{"compound": "CrRh", "space_group": "Pmma", "system": "at 4 GPa", "method": "BLYP", "volume per atom [Å3/atom]": 13}
{"compound": "Cd2Cl3Br", "space_group": "Pmm2", "method": "HSE06+D3(BJ)", "computed energy band gap [eV]": 3.8}